DFT results

r2SCAN gives tetragonal Hf$_2$Ga$_2$N in P4/nmm a formation energy of -0.68 eV per atom. r²SCAN+DMFT at 600 K with a fixed double counting, paramagnetic predicts that rhombohedral NiIr$_3$Sb$_{12}$ in R$\bar{3}$ (double counting: fixed, bands: r2scan, kelvin: 600) has a PM-state E$_{gap}$ (DMFT) of 0.0 eV, a DMFT quasiparticle mass enhancement m*/m$_b$ of 1.08, a largest long-time local moment (z component, paramagnetic DMFT) of 0.10 μ_B and a largest DMFT instantaneous on-site magnetic moment (z component) of 0.99 μ_B. r2SCAN gives rhombohedral In$_3$N in R$\bar{3}$c a total magnetic moment per atom of 0.00 μB per atom. r2SCAN gives monoclinic LiAgFeNbO$_5$ in C2 a total magnetic moment per atom of 0.00 μB per atom. r2SCAN gives triclinic SrTiO in P$\bar{1}$ (nonmagnetic calculation) a mass density of 4.84 g cm⁻³, an E$_{coh}$ per atom of 5.03 eV per atom and a Fermi-level density of states of 0.393 per eV per atom. HSE06 gives Mo5O12 in Pbcn a formation energy of -1.93 eV per atom. r2SCAN gives rhombohedral platinum(III) oxide in R$\bar{3}$m a cell volume per atom of 12.6 Å³ per atom. r2SCAN gives Sr3Al2P4 in C2/c a mass density of 3.26 g cm⁻³, a ΔE vs. competing phases of -48 meV per atom and an E$_{coh}$ per atom of 4.09 eV per atom. r2SCAN predicts that tetragonal V$_9$Mn$_{12}$InGa$_2$ in I4/mmm has a total magnetic moment per atom of 0.50 μB per atom. r²SCAN+rVV10 gives triclinic LaHfO$_2$(AsO$_4$) in P$\bar{1}$ (nonmagnetic calculation) a formation energy of -3.01 eV per atom. r²SCAN+DMFT at 600 K with a fixed double counting predicts that hexagonal AlTiMo$_3$N$_6$ in P6$_3$22 (double counting: fixed, bands: r2scan, kelvin: 600) has a smaller of the magnetic-ion shares of the valence and conduction band edge states in DMFT, taken as 0 when no gap exists or a wide band sets it of 0.00 %. r²SCAN+U gives hexagonal CoFeSc$_2$GaO$_7$ in P6$_3$mc a calculated energy gap of 1.54 eV.